First-principles data

* CsScCdBr6 (P312): PBEsol bulk modulus 14 GPa
* GaAl2Zn6V3 (C2/m, no. 12), external pressure of 6 GPa: AM05 density of states within about 0.4 eV of the Fermi level 0.394 states/eV per atom
* Zn2Hg4Se5Te (P3m1), +3% biaxial strain in the (10-10) plane: r2SCAN (remark: without LO-TO splitting) highest zone-center phonon frequency 206 cm⁻¹
* alpha-strontium metasilicate, biaxially strained by +0.8% in the (100) plane: PET-OMAD-S (machine-learned potential) energy relative to the unstrained cell 0.891 meV/atom, mean in-plane stress, positive in tension 1.182 GPa
* RuCo2Ga (Fm-3m), on the lattice of FeCo2Ga: r2SCAN density of states within about 0.2 eV of the Fermi level 0.348 states/eV per atom, mean Fermi velocity 6.149 10⁵ m/s, spin polarisation near the Fermi level 1.07 %, largest spin moment on one atom 1.645 μB
* Ti3AlC2 (titanium aluminium carbide 312) (P6_3/mmc, no. 194): r2SCAN resistivity at 300 K 16.9 μΩ cm [experimental value: resistivity = 39 μΩ cm (polycrystal, 95.3% dense, pressureless sintered)]
* Al4GeHfO10 (Amm2), at 2.5 GPa: r2SCAN volume 10.3 Å³ per atom
* Hg3Cd4MgSe8 (P3m1, no. 156): HISS calculated smallest direct gap 1.083 eV